DFT results

Pd4Sn4Y3 [Immm, orthorhombic] was studied in r2SCAN, where its mean Y Bader volume equals 16.4 Å^3, its mean Pd Bader volume equals 21.6 Å^3 and its mean Sn Bader volume equals 25.6 Å^3.
Within HSE06, Na3TmBi2Se6 [C2/m] (remark: 4f levels left out) is found to have a calculated bandgap of 2.34 eV.